First-principles data

Compound, Symmetry, System, Functional, Remark, Result
AgCs2GaF6, P-3m1, keeping the AgTl2GaF6 lattice, DFT-r2SCAN, without LO-TO splitting, maximum zone-center phonon frequency (no LO-TO splitting) 505 cm^-1
Ag3CuAu2Sn2, Amm2, on the lattice of Ag3CuNi2Sn2, DFT-r2SCAN, -, electronic DOS in a window of about ±0.2 eV centered on the Fermi energy 0.235 states/eV per atom